Calculated properties

Compound & Space group & System & Functional & Remark & Result \\
\hline
As2 Cu1 Mn2 Ni1 & Pmn2$_1$ & - & r²SCAN & - & mass density 7.32 g cm⁻³; E$_{coh}$ 3.76 eV/atom; density of states at the Fermi energy 0.434 per eV per atom \\
Mg2Sb2O5 & C2/c & - & PBE & - & magnetic moment per atom 0.0 μB per atom \\
Ba2 Ni1 O6 Rh1 & P6$_3$mc & - & r2SCAN+U & - & average volume per atom 13 Å³ per atom \\
InSBr & P21/m & - & r²SCAN & - & mass density 4.51 g cm⁻³; energy relative to competing phases 30 meV per atom; E$_{coh}$ 3.08 eV/atom \\
AgBiSe$_2$ (silver bismuth diselenide) & P-3m1 & - & r2SCAN+rVV10 & - & calculated E$_{gap}$ 0.6 eV \\
brannerite-type MgV2O6 & C2/m & - & r²SCAN & - & shear modulus of elasticity 39.4 GPa; Young's modulus of elasticity 97 GPa \\
Ge1 Li1 O5 Sb1 & P-1 & - & r²SCAN & - & average volume per atom 12 Å³ per atom \\
As1 K1 & P2$_1$2$_1$2$_1$ & - & r²SCAN & - & mass density 3.02 g cm⁻³; energy relative to competing phases -24 meV per atom; E$_{coh}$ 2.45 eV/atom \\
TaNiGe & Pnma & - & r²SCAN & - & shear modulus of elasticity 83 GPa; Young's modulus of elasticity 221 GPa \\
V2BeB2 & Immm & - & r²SCAN & - & formation energy from the elements -0.7 eV/atom \\
Rb2NaMoF6 & Fm-3m & - & r²SCAN & - & calculated lowest direct bandgap 3.14 eV \\
RbSrCl3 & Pnma & - & r2SCAN+rVV10 & - & average volume per atom 33 Å³ per atom \\
Mn3Cu4Be2Bi & P4/nmm & - & r2SCAN+rVV10 & - & largest site-resolved magnetic moment 3.81 Bohr magnetons; magnetisation μ$_{0M}$ 0.28 T; unsigned degree of spin polarisation at E$_F$ 15 % \\
Ge6 Lu1 Mn6 & P6/mmm & - & PBE & - & formation energy from the elements -0.3 eV/atom \\
Al3 Co2 Fe1 & P4/mmm & - & r²SCAN & - & average volume per atom 12 Å³ per atom \\
KLuS$_2$ (potassium lutetium sulfide) & R-3m & - & HSE06 & - & calculated lowest direct bandgap 4.27 eV; mass density 4.63 g cm⁻³; energy relative to competing phases -175 meV per atom \\
Cs5 Pb8 Pd2 & Cmmm & - & r2SCAN+rVV10 & - & magnetic moment per atom 0.0 μB per atom \\
S2 Se1 Ti2 & Immm & - & r²SCAN & - & mass density 4.28 g cm⁻³; energy relative to competing phases 94 meV per atom; E$_{coh}$ 5.02 eV/atom; density of states at the Fermi energy 0.58 per eV per atom \\
Li2 O3 Re1 & P4/mmm & transition: Néel & PBE linear response, Monte Carlo & - & AFM transition temperature T_N from linear-response J$_{ij}$ 1010 K \\
SrCuP & P63/mmc & - & HSE06 & - & calculated lowest direct bandgap 1.24 eV; mass density 4.82 g cm⁻³; energy relative to competing phases -155 meV per atom \\
Al2 Fe1 Mn5 & P-4m2 & - & r2SCAN+rVV10 & - & average volume per atom 13 Å³ per atom \\
Ac2 Cu1 Ga1 & Fm-3m & - & r²SCAN & - & formation energy from the elements -0.3 eV/atom \\
Li1 O3 Pa1 & P6$_3$/mmc & - & r²SCAN & - & mass density 7.96 g cm⁻³; E$_{coh}$ 6.66 eV/atom \\
Mn2 O5 V1 & C2/c & - & r2SCAN+U & - & magnetic moment per atom 0.0 μB per atom \\
Br2 I1 La2 & C2/m & - & HSEsol & - & calculated lowest direct bandgap 0.82 eV; mass density 5.34 g cm⁻³; energy relative to competing phases 59 meV per atom \\
As3 Ba3 Cu1 Rh2 & P-62m & - & r²SCAN & - & average volume per atom 25 Å³ per atom \\
Au1 In1 La2 & Fm-3m & - & PBE & - & largest site-resolved magnetic moment 0.05 Bohr magnetons; magnetisation μ$_{0M}$ 0.02 T; unsigned degree of spin polarisation at E$_F$ 26 %; energy gain of the FM state over the most stable alternative spin configuration 0.0 meV per magnetic atom \\
LiLu2NS2 & P-3m1 & - & r²SCAN & - & magnetic moment per atom 0.0 μB per atom \\
Ag3VO4 & C2/c & - & r2SCAN+rVV10 & - & shear modulus of elasticity 15 GPa; Young's modulus of elasticity 41 GPa \\
F5 Fe1 Ni2 O1 & Pmn2$_1$ & - & r2SCAN+U & - & calculated lowest direct bandgap 2.93 eV \\
BeNi2F9 & P1 & - & r2SCAN+U & - & mass density 3.86 g cm⁻³; energy relative to competing phases 85 meV per atom \\
Al2 Ho1 & Fd-3m & - & r²SCAN & 4f levels left out & calculated E$_{gap}$ 0.0 eV \\